Simulation summary

scalar-relativistic r²SCAN run on single gas-phase pair of neutral Sc and Ba atoms, energetically lowest electronic state obtained finished: energy of the HOMO with the atoms 0.6 Å apart = -3.38 eV, energy of the HOMO with the atoms 0.7 Å apart = -2.40 eV, energy of the HOMO with the atoms 0.8 Å apart = -3.28 eV, energy of the HOMO with the atoms 0.9 Å apart = -3.31 eV, energy of the HOMO with the atoms 1 Å apart = -3.31 eV, energy of the HOMO with the atoms 1.1 Å apart = -3.25 eV